Calculated properties

1. Cd1 Pb4 S1 Te4 in R-3m, rhombohedral, at a pressure of 6 GPa: DFT-r2SCAN volume per atom 29 Å3/atom
2. Hf2 O7 Pb2 Sr1 in I4/mmm, tetragonal: DFT-r2SCAN electron effective mass 0.63 m_0
3. Bi1 Cu2 O4 Y1 in P-6m2, hexagonal, superlattice, 2/2 stacking: DFT-HSE06 density 6.257 g/cm³, mean distance to the closest neighbouring atom 1.952 angstrom, lattice parameter along the a axis 3.598 angstrom, unit-cell edge length c 23.16 angstrom, average bond length from Y to its 6 closest atoms 2.303 angstrom, average bond length from Bi to its 6 closest atoms 2.373 angstrom
4. Ga2 Li2 S1 Se3 in C2, monoclinic: DFT-r2SCAN static dielectric constant 8
5. Ag2 Cl6 K1 Y1 in R-3, rhombohedral, lattice fixed to that of KAg2BiCl6: DFT-HSE06 calculated lowest direct band-gap energy E_dir 4.747 eV
6. Ag1 Cu1 Si1 Te4 Zn1 in I-4, tetragonal: DFT-HSE06 calculated band-gap energy 0.9 eV
7. Pb2Hg2Se3Te in R3m: revTPSS (remark: doubtful: it includes the strain energy of another functional's geometry) ΔH_f -0.2 eV atom⁻¹
8. Co1 K1 Se2 in R3m, rhombohedral: DFT-r2SCAN lattice parameter along the a axis 3.669 angstrom, unit-cell edge length c 21.88 angstrom, density 4.999 g/cm³, mean distance to the closest neighbouring atom 2.631 angstrom
9. Fe1 Ga2 in Fm-3m, cubic: RPA@PBEsol (remark: not the ground state; doubtful: it includes the strain energy of another functional's geometry) ΔH_f 0.1 eV atom⁻¹
10. RhAl in Cmme: r²SCAN+SOC volume per atom 14 Å3/atom
11. CuAgCdSnS2Te2 in C2: DFT-HSE06 volume per atom 27 Å3/atom
12. As1 Ca1 Mg2 P1 in P3m1, trigonal: DFT (LDA) ΔH_f -1.0 eV atom⁻¹
13. Lu2 O4 Zn1 in Fd-3m, cubic: TASK calculated lowest direct band-gap energy E_dir 3.885 eV
14. Ag2 Cu1 Mo2 in I4mm, tetragonal: DFT-HSE06 volume per atom 15 Å3/atom
15. S4 Se2 Sn2 Zr1 in Cm, monoclinic, +0.75% equibiaxial strain in (010): rVV10 lowest q = 0 optical phonon frequency ν_opt (minus sign if imaginary) 38.01 cm⁻¹
16. trirutile-type MgBi2O6: DFT-PBEsol lowest q = 0 optical phonon frequency ν_opt (minus sign if imaginary) 65.08 cm⁻¹
17. N3 P1 Zn2 in Cmc21, orthorhombic, ε_[100] = +2%, uniaxial: HSE06+BSE index of refraction at 589 nm (excitons included) 2.356
18. C4 Hf3 Ta1 in Pm-3m, cubic: DFT-PBEsol (remark: without LO-TO splitting) highest Γ-point phonon frequency 603 cm⁻¹
19. Ge4 S1 Se4 Sn1 in R3m, rhombohedral: PET-OMat-S (machine-learned potential) lowest q = 0 optical phonon frequency ν_opt (minus sign if imaginary) 35.67 cm⁻¹
20. ordered AlAs0.5Sb0.5 in I-42d, tetragonal: DFT-r2SCAN lattice parameter along the a axis 5.933 angstrom, unit-cell edge length c 11.82 angstrom, density 4.001 g/cm³, mean distance to the closest neighbouring atom 2.523 angstrom, minimum first-shell distance around Sb 2.660 angstrom, maximum first-shell bond length around antimony 2.660 angstrom
21. Al1 B2 P3 in P3m1, trigonal, at a pressure of 12 GPa: DFT-HSE06 calculated lowest direct band-gap energy E_dir 1.982 eV
22. Pt4Si3Ge5 in P-43m: optB88-vdW ΔH_f -0.2 eV atom⁻¹
23. Cl3 F1 Rb1 Sb1 in P1, triclinic: DFT-HSE06 ΔH_f -1.7 eV atom⁻¹
24. B5 N4 P1 in I-4, tetragonal, ε_[001] = +1.6%, uniaxial: DFT-HSE06 calculated band-gap energy 4.2 eV